Calculated properties

r2SCAN run on pentavanadium octasulfide (#12), point defect Hf_V (site 1 of 3), 1 in 10 finished: total magnetic moment per cell = 17 μ_B, largest on-site spin moment = 1.976 μ_B
PBEsol run on L21 MnCo2Sn, point defect Pt_Mn, 1 in 8 finished: total magnetic moment per cell = 38.99 μ_B, largest on-site spin moment = 3.211 μ_B
BEEF-vdW run on ZrTiMoCu (#216), point defect Cr_Ti, 1 in 8 (remark: doubtful) finished: total magnetic moment per cell = 3.024 μ_B
HSE06 run on CaAs2 (#62), point defect Si_As (7-fold site), 1 in 16 (remark: doubtful) finished: total magnetic moment per cell = 0.000 μ_B, largest on-site spin moment = 0.000 μ_B